formula; symmetry; theory; result
CsCoCl3; P63/mmc; r²SCAN+rVV10; calculated minimum direct band gap 1.65 eV
KAu2I3; C2/m; r²SCAN+rVV10; compression modulus 12 GPa
NbVO5; Pmn21; DFT (r2SCAN); formation energy from the elements -2.65 eV per atom
Au2La; #191; DFT (r2SCAN); "calculated density 12.13 g/cm³; decomposition energy (negative if stable) -49 meV/atom; atomization energy per atom 4.48 eV per atom; density of states at the Fermi level 0.72 per eV per atom"
scheelite-type sodium technetate(VII); -; DFT (r2SCAN); V/N 13.7 Å^3/atom
Br4Cl3Mo2Rb; #5; r²SCAN+U; formation energy from the elements -1.26 eV per atom
CsIrO8P2; #12; hybrid DFT (HSE06); net magnetization 0.00 Bohr magnetons per atom
CaLaBi; I4/mmm; DFT (r2SCAN); formation energy from the elements -0.91 eV per atom
trisodium phosphide; #225; hybrid DFT (HSE06); calculated band-gap energy 1.35 eV
Cl3MgNa; #148; DFT (PBE); V/N 23.7 Å^3/atom
ordered Ba0.5Sr0.5ZrO3; #26; DFT (r2SCAN); V/N 14.4 Å^3/atom
Ba2CeO4; #55; DFT (r2SCAN); V/N 18.6 Å^3/atom